First-principles data

MoO2Cl2 on the fully C–H terminated 4H-SiC(000-1) surface, intact molecule, surface coverage 1.02 nm^-2 by RPBE-D3//r²SCAN+rVV10 (remark: not checked against measurements; the gap nearly closes, so it's sensitive to the cell and method) -> Ead (negative values indicate attraction to the surface) -0.49 eV
Ru(dmpd)2 adsorbed on Ru(10-15) precovered with 5.9 O per nm², 1.69 nm² cell, dmpd: 2,4-dimethylpentadienyl by RPBE//rev-vdW-DF2 (remark: the same calculation in rev-vdW-DF2 missed its lab check on clean surfaces; the layer rearranges into a higher form than its reference, and a lower one may exist; the search may have missed a lower arrangement of the layer) -> adsorption energy, with more negative values meaning stronger binding 1.18 eV
atomic Cl adsorbed on Si-terminated NiSi2(111) precovered with 6.1 I per nm², 1.15 nm² cell by r²SCAN+rVV10//rev-vdW-DF2 (remark: the same calculation in rev-vdW-DF2 missed its lab check on clean surfaces) -> adsorption energy, with more negative values meaning stronger binding -3.43 eV, change in adsorption energy relative to the clean surface (positive = weaker binding) 0.24 eV
Al(dmap)Cl2 adsorbed on Al/Cu-terminated θ-CuAl2(101), dmap: 1-dimethylamino-2-propoxide by RPBE//rev-vdW-DF2 (remark: the same calculation in rev-vdW-DF2 missed its lab check) -> adsorption energy, with more negative values meaning stronger binding -0.29 eV, formation energy w.r.t. solid Al and CH4, H2O, NH3, HCl and H2 gases 1.81 eV